Computed values

According to v2-sregTM, the Ca2Pd2Bi(1 0 0) surface (space group P4/mbm, #127) (3.9 Å thick) has a density of states within about 0.2 eV of the Fermi level of 0.521 states/eV per atom.
According to r2SCAN+rVV10, the Sc5PdNi4(1 1 0) surface (space group P4/mmm, #123) (6.7 Å thick) (remark: doubtful) has a density of states within about 0.2 eV of the Fermi level of 0.699 states/eV per atom.
According to HSE06, a slab model of the (010) surface of YPd6Zn5 (~12 Å thick ({110} of the parent tetragonal lattice)) has a density of states within about 0.2 eV of the Fermi level of 0.308 states/eV per atom.
At the r2SCAN level, RuRhCo (space group I4mm, #107) shows a density of states within about 0.2 eV of the Fermi level of 1.071 states/eV per atom, a mean Fermi velocity of 4.162 10⁵ m/s, a spin polarisation near the Fermi level of -12.71 % and a largest spin moment on one atom of 1.701 μB.